the dissociation of adsorbed BH₂N(CH₃)₂ into adsorbed BHN(CH₃)₂ and H on Mo(111) was studied in optB88-vdW//rev-vdW-DF2 (remark: the same calculation in rev-vdW-DF2 missed its lab check), where its activation barrier from the adsorbed reactant equals 0.16 eV and its energy of the transition state relative to the gas-phase reactant equals -1.62 eV.

the dissociation of adsorbed Ru(CH₂CHCHCH₂) into adsorbed Ru(CH₂CHCHCH) and H on Ru(0001) was studied in r2SCAN+rVV10//rev-vdW-DF2 (remark: the same calculation in rev-vdW-DF2 missed its lab check), where its activation barrier from the adsorbed reactant equals 0.37 eV.